Simulation summary

r2SCAN meta-GGA run on Ti2CrRh(110) surface [P4/mmm, tetragonal] finished: surface energy γ = 2.25 J/m^2
r2SCAN meta-GGA run on LiCuIrO4 [Imma, orthorhombic] finished: mass density = 7.04 g cm⁻³, E_hull (compound itself excluded from the hull) = 30 meV/atom, cohesive energy (E_coh) = 4.53 eV atom⁻¹, total DOS at the Fermi energy = 0.25 per eV per atom
r2SCAN meta-GGA run on Hf3SnO8 [P2] finished: average volume per atom = 12.1 Å³ per atom
r2SCAN meta-GGA run on Ba3La4O9 [R3, rhombohedral] finished: mass density = 5.83 g cm⁻³, E_hull (compound itself excluded from the hull) = 55 meV/atom, cohesive energy (E_coh) = 6.26 eV atom⁻¹
r2SCAN meta-GGA run on Ag16Cd7CrSi8O32 [C2, monoclinic] finished: net magnetization = 0.00 μB/atom
r2SCAN+rVV10 run on Nd2(C4H4O4)2(C2O4)·2H2O [P-1, triclinic] finished: depth of the hole polaron level = 3.13 eV, E_ST (hole) = 1.22 eV
r2SCAN meta-GGA run on Sc8Ti9WB36 [R-3m, rhombohedral] finished: net magnetization = 0.00 μB/atom
r2SCAN+rVV10 run on Hg2CdTeSe2 [Cmc21, orthorhombic] finished: net magnetization = 0.00 μB/atom
r2SCAN meta-GGA run on MgAl10O16 [R3m, rhombohedral] finished: average volume per atom = 9.3 Å³ per atom
r2SCAN meta-GGA run on MgCdTe2(001) surface [P-4m2, tetragonal] finished: surface energy γ = 0.37 J/m^2
r2SCAN meta-GGA run on LaIrCu(011) surface [Imma, orthorhombic] finished: electron work function = 2.91 eV
DD-r2SCANH with spin-orbit coupling run on Mg2CdTe3 [Cc] finished: computed VBM–CBM gap = 3.03 eV